TiNiSi₂ in No. 31, (100) surface, 3.8 Å film by r²SCAN+rVV10 -> workfunction 4.62 eV